orthorhombic BaGaO(BO$_3$) (Pccn) by DFT-r2SCAN → nearest neighbours (B–O) 1.36 Å, nearest neighbours (Ga–O) 1.83 Å, nearest neighbours (Ba–O) 2.62 Å
CdIrBr6 (C2/m) by r²SCAN+rVV10 → nearest neighbours (Ir–Br) 2.45 Å, nearest neighbours (Cd–Br) 2.74 Å
hexagonal TiNi$_4$Pt (P6/mmm) by DFT-r2SCAN → nearest neighbours (Ni–Ni) 2.34 Å, nearest neighbours (Ti–Pt) 2.54 Å
rhombohedral Cs$_2$K$_2$HgAs$_2$ (R-3m) by r²SCAN+rVV10 → nearest neighbours (Hg–As) 2.48 Å, nearest neighbours (K–As) 3.52 Å, nearest neighbours (Cs–As) 3.64 Å
La4P3Cl (Cmmm) by r²SCAN+rVV10 → nearest neighbours (La–P) 2.92 Å, nearest neighbours (La–Cl) 3.07 Å
hexagonal TiCoIn (P-62m) by DFT-r2SCAN → nearest neighbours (Co–In) 2.56 Å, nearest neighbours (Ti–Co) 2.73 Å
Zr4BBr6 (Pbam) by r²SCAN+rVV10 → nearest neighbours (Zr–B) 2.28 Å, nearest neighbours (Zr–Br) 2.74 Å
tetragonal SrAlAmO$_4$ (I4mm) by DFT-r2SCAN → nearest neighbours (Al–O) 1.87 Å, nearest neighbours (Am–O) 2.37 Å, nearest neighbours (Sr–O) 2.43 Å
Zr5In3 (Cmmm) by DFT-r2SCAN → nearest neighbours (Zr–In) 3.10 Å, nearest neighbours (Zr–Zr) 3.10 Å
hexagonal Zr$_3$Ni$_2$IrZn$_3$ (P-62m) by DFT-r2SCAN → nearest neighbours (Ni–Zn) 2.56 Å, nearest neighbours (Ir–Zn) 2.59 Å, nearest neighbours (Zr–Ni) 2.73 Å
orthorhombic C$_{14}$H$_6$CuN$_7$ (C222$_1$) by r²SCAN+rVV10 → nearest neighbours (C–H) 1.09 Å, nearest neighbours (C–N) 1.15 Å, nearest neighbours (C–C) 1.39 Å, nearest neighbours (Cu–N) 1.91 Å
Ca2ZnWN4 (Pmn21) by DFT-r2SCAN → nearest neighbours (W–N) 1.84 Å, nearest neighbours (Zn–N) 2.01 Å, nearest neighbours (Ca–N) 2.29 Å